| formula | space group | functional | conduction-band effective mass [m_e] |
|---|---|---|---|
| monoclinic magnesium cadmium mercury sulfide (MgCdHg₂S₄) | No. 6 | hybrid DFT (HSE06) | 0.16 |